Computed values

DFT (r2SCAN) run on δ-Al3Pd2, tantalum-for-aluminum substitution (6-fold site), 1 in 27 finished: unit-cell edge length a = 4.238 Å, lattice parameter c = 5.158 Å, average of the 6 shortest interatomic distances from the doping site = 2.611 Å, change in cell volume per atom = 0.897 %
PET-MAD-S 1.6 (machine-learned potential) run on Cd2Hg2ZnSe5 (I-4m2), (100) surface, 4.2 Å film finished: surface energy = 0.26 J m-2
hybrid DFT (HSE06) run on AlSe8W4 (F-43m), (001) surface, 15.2 Å film finished: work function = 4.67 eV
PBEsol+SOC run on AgHf, thin (001)-oriented layer, about 13 Å thick, with Ti for the outermost Hf finished: magnetic moment per atom = 0.33 μB per atom
DFT (PBEsol) run on AlCa2Ge3Zn4 (P-4m2), neutral germanium monovacancy (4-fold site), 40-atom cell finished: DOS within ~0.4 eV of E_F = 0.229 states/eV per atom
MACE-MPA-0 (machine-learned potential) run on Au3Hf2Pd (P4mm), (110) surface, 9.9 Å film finished: surface energy = 1.20 J m-2
DFT (r2SCAN) run on Li4Pt3Si (R32), arsenic-for-silicon substitution, 1 in 4 finished: energy of substitution = 0.90 eV
DFT (r2SCAN) run on La2AsTe (R-3m), neutral H interstitial, 28-atom cell, from the pure elements finished: formation energy = -0.11 eV
DFT (LDA) run on PdTiZn2 (F-43m) finished: DOS within ~0.4 eV of E_F = 0.495 states/eV per atom
DFT (LDA) run on MgZnIn (P-6m2), (11-20) surface, 9.3 Å film (remark: doubtful: it includes the strain energy of another functional's geometry) finished: surface energy = 0.79 J m-2
hybrid DFT (HSE06) run on Co4CuTa (F-43m), neutral copper antisite on the cobalt site, 24-atom cell (remark: doubtful: the run may have ended in a false, metastable or unconverged electronic or spin state) finished: DOS within ~0.4 eV of E_F = 0.403 states/eV per atom, spin polarisation near the Fermi level = -12.45 %, net magnetic moment of the simulation cell (spin only) = 23.39 Bohr magnetons, largest on-site spin moment = 2.004 Bohr magnetons
hybrid DFT (HSE06) run on Cd2Hg2STe3 (R3m), (11-20) surface, 9.0 Å film finished: calculated E_gap = 1.70 eV
r2SCAN+rVV10 run on Ni4Rh (I4/mmm), (101) surface, 10.0 Å film finished: work function = 4.52 eV
DFT (LDA) run on Al2Se3 (I4_1md), neutral aluminum monovacancy, 30-atom cell finished: calculated largest gap near E_F = 1.232 eV, calculated highest occupied to lowest unoccupied eigenvalue gap = 0.000 eV [lab value: undoped Al2Se3 (wurtzite, P63mc): band gap = 3.1 eV (298 K)]
optB88-vdW run on Ca3Cd3Zn (Imm2) finished: DOS within ~0.4 eV of E_F = 0.654 states/eV per atom, mixing energy relative to Ca3Zn4 and Ca3Cd4 in the Immm structure = 2.389 meV atom⁻¹
hybrid DFT (HSE06) run on NbRh2Zn (I4/mmm), neutral Nb-on-Zn antisite, 32-atom cell finished: DOS within ~0.4 eV of E_F = 0.308 states/eV per atom
r2SCAN+SOC run on BiInMgSn (P4mm), (110) surface, 12.2 Å film finished: calculated E_gap = 0.00 eV
BEEF-vdW run on Fe (R-3m), (0001) surface, 13.5 Å film finished: surface energy = 2.80 J m-2 [lab value: Fe (phase not stated): mean surface energy = 2.1 J/m² (generally measured just below melting point)]
DFT (r2SCAN) run on Au7In3 (P-3c1), copper-for-gold substitution (next to 7 Au and 3 In), 1 in 42 finished: DOS within ~0.4 eV of E_F = 0.238 states/eV per atom
SevenNet-l3i5 (machine-learned potential) run on Ga5MnSc6 (Immm) finished: formation energy from the elements = -0.52 eV atom⁻¹
evGW@r2SCAN run on AsNaRb2 (P6_3/mmc) finished: calculated E_gap = 0.82 eV
r2SCAN+rVV10 run on 1T-Se2Ti, manganese-for-titanium substitution, 1 in 9 finished: DOS within ~0.4 eV of E_F = 0.304 states/eV per atom, spin polarisation near the Fermi level = 13.82 %, net magnetic moment of the simulation cell (spin only) = 3.08 Bohr magnetons, largest on-site spin moment = 3.278 Bohr magnetons
DFT (PBEsol) run on Br2CaH2O2Pb (Cm), (010) surface, 5.8 Å film finished: surface energy = 0.42 J m-2
TM run on Mo2Ta3W, thin (100)-oriented layer, about 9 Å thick (on the ordered crystal's own axes) finished: work function = 4.80 eV
r2SCAN+rVV10 run on L12 Fe3Pt (Pm-3m), (311) surface, 6.6 Å film finished: magnetic moment per atom = 2.40 μB per atom
DFT (PBEsol) run on Cu2S2SeSi (Imm2), (010) surface, 5.5 Å film finished: electron affinity = 4.20 eV
PET-OMat-S (machine-learned potential) run on L12 CrPt3 finished: formation energy from the elements = -0.26 eV atom⁻¹
HSE12 run on ordered InP0.75As0.125Sb0.125 (Pm) finished: calculated largest gap near E_F = 0.721 eV, calculated highest occupied to lowest unoccupied eigenvalue gap = 0.721 eV
DFT (PBEsol) run on Cu2S3Si (Fdd2), (010) surface, 5.5 Å film finished: calculated E_gap = 0.00 eV [lab value: bulk Cu2S3Si (phase not stated): band gap = 2.56 eV]
PET-MAD-S 1.6 (machine-learned potential) run on Au4Ba2Ga3Sb (P-4m2), arsenic-for-antimony substitution, 1 in 4 finished: energy of substitution = 0.15 eV
WC run on AgCaLaMg (P4mm), cadmium-for-magnesium substitution, 1 in 8 finished: DOS within ~0.4 eV of E_F = 0.863 states/eV per atom
MS-B86bl run on Ag3Cu (R-3m) (remark: doubtful: it includes the strain energy of another functional's geometry) finished: formation energy from the elements = 0.06 eV atom⁻¹